MACE-MPA-0 (machine-learned potential) run on tetragonal Na2CdTiO4 [I-4, no. 82], (100) surface, slab thickness = 12.7 Å finished: surface energy = 0.86 J/m²
PBEsol run on tetragonal CsCuC2 [P42/mmc, no. 131], neutral C vacancy defect, 32-atom supercell, referenced to the pure elements finished: formation energy = 3.85 eV
PET-OMat-S (machine-learned potential) run on tetragonal Ba2Au4ZnGe3 [P-4m2, no. 115] finished: elastic constant C44 = 25.17 GPa, Poisson's ratio (Hill average) = 0.344
HSE06 run on monoclinic Nb5GaSb2 [C2/c, no. 15], Si on the Ga site, sublattice concentration 1/4 finished: density of states within about 0.4 eV of the Fermi level = 0.412 states/eV per atom
mBEEF run on tetragonal cesium strontium chloride (CsSrCl3) [P4/mbm, no. 127] finished: formation energy = -2.65 eV per atom
HSE06 run on Ag3CuAl2 [P3m1], Zn substituting for Al (site 2 of 2), 1 in 8 finished: density of states within about 0.4 eV of the Fermi level = 0.228 states/eV per atom
r2SCAN run on beta-germanium nitride [P63/m, no. 176], Zn on the Ge site, sublattice concentration 1/18 finished: lattice constant a = 8.069 Å, lattice constant c = 3.085 Å, mean distance from the doped site to its 4 nearest neighbours = 1.937 Å, change in volume per atom = 1.165 %
SevenNet-0 (machine-learned potential) run on CoNi3 [P-6m2] finished: volume = 10.9 Å³ per atom
LDA run on monoclinic Sc6Se2S3 [C2/m, no. 12], (010) surface, slab thickness = 5.5 Å finished: density of states within about 0.2 eV of the Fermi level = 0.979 states/eV per atom
r2SCAN+D3(BJ) run on TaTe3 [P21/m], sheet, 1 layer finished: work function = 4.51 eV
LDA run on CuAl2-type diiron boride finished: net magnetic moment = 1.05 μB per atom [lab value: saturation moment per atom 1.28 μB (Al2Cu type, bulk magnetic measurements)]
rVV10 run on Ta2NbSe6H3 [Cm] finished: theoretical band gap = 1.43 eV
r2SCAN+D3(BJ)-ATM run on monoclinic copper(II) hexafluorozirconate (CuZrF6) [C2/m, no. 12], (001) surface, slab thickness = 12.4 Å (remark: doubtful: it includes the strain energy of another functional's geometry) finished: surface energy = 0.27 J/m²
HSE06 run on Ca5PdAg4 [P4/mmm], (101) surface, 14.1 Å film finished: theoretical band gap = 0.00 eV
r2SCAN run on Ti2Ru4PtAl3 [R3m], neutral Pt-on-Ru antisite (site 2 of 4), 30-atom cell, from the pure elements finished: formation energy = -0.98 eV
PBEsol run on Ru2Pt2NiAl5 [P4/mmm] finished: lowest optical phonon at the zone centre (negative if imaginary) = 61.76 cm⁻¹